First-principles data

| Crystal | Space group | System | measured | Method | Remark | Result |
|---|---|---|---|---|---|---|
| In2Ga4TeS3Se2 | Cm, No. 8 | - | - | r2SCAN+D3(BJ) | - | mean atomic volume 25.7 Å³/atom |
| YRh4Ga2Al(10-10) surface | R-3m, No. 166 | 6.2 Å thick film | - | r²SCAN | - | electron work function 3.91 eV |
| HgZn2S3 | Fdd2 | (010) surface, 17.6 Å film | - | GGA-PBEsol | - | conduction band minimum below the vacuum level 4.55 eV |
| BaWN3(010) surface | C2/m, No. 12 | 7.7 Å thick film | - | HSE | - | average nearest-neighbor distance 1.871 angstrom; film thickness (nucleus to nucleus) 6.190 angstrom; separation of the closest pair of atoms 1.300 angstrom |
| LaAgIn5 | P4/mmm, No. 123 | neutral In self-interstitial, simulation box of 28 atoms | - | r2SCAN+SOC | - | electronic density of states near the Fermi level (within about 0.4 eV) 0.420 states/eV per atom |
| α-cristobalite SiO2 | P41212 | - | SiO2 (amorphous, fused silica): band gap = 9.0 eV (298 K) | HSE06+SOC | - | calculated width of the largest electronic gap close to EF 7.428 eV; calculated gap between the highest occupied and lowest unoccupied levels 7.428 eV |
| SbAt3 | R-3 | Ge substituting for Sb, 25% Ge | - | HSE06+D3(BJ) | - | calculated width of the largest electronic gap close to EF 1.723 eV; calculated gap between the highest occupied and lowest unoccupied levels 0.000 eV |
| Zr3NiO | Cmcm, No. 63 | - | - | r2SCAN+rVV10 | - | electronic density of states near the Fermi level (within about 0.4 eV) 0.656 states/eV per atom |
| MoVS2Se2 | P-6m2, No. 187 | neutral vanadium vacancy, simulation box of 24 atoms | - | r2SCAN+D3(BJ) | doubtful: the cell, or its vacuum, may be too small for this result | average outward breathing displacement of the defect's nearest neighbours 0.134 angstrom; maximum change in position of a host atom 0.651 angstrom |
| BaWO4 | C2/c, No. 15 | Si incorporated on the O sublattice, 1 out of 16 | - | DFT-LDA | doubtful: the cells may differ in a second way, such as a distortion that only some of them made, so their differences needn't come from the stated change | net spin magnetization integrated over the cell 2.001 μB; largest on-site spin moment 0.390 μB |
| RbK5P2(11-20) surface | P3m1, No. 156 | 11.3 Å thick film | - | HSE | - | calculated energy gap 0.41 eV |
| TiTaMoRh | F-43m, No. 216 | - | - | optB86b-vdW | doubtful: it includes the strain energy of another functional's geometry | formation enthalpy -0.47 eV per atom |
| La2Ir3CuAl4 | C222, No. 21 | Ga incorporated on the Al sublattice (site 2 of 3), 1 out of 12 | - | GGA-PBEsol | - | substitution energy 0.24 eV |
| HfRhGe(10-10) surface | P-62m, No. 189 | 17.0 Å thick film | - | HSE | doubtful: it includes the strain energy of another functional's geometry | specific surface energy 2.45 J m⁻² |
| In2Al3PAs4(010) surface | Cm, No. 8 | 4.1 Å thick film | - | HSE | - | calculated minimum direct band gap 2.585 eV |
| ZrTi6Sb6(10-11) surface | P6/mmm, No. 191 | 4.3 Å thick film | - | vdW-DF2 | - | electron work function 4.60 eV |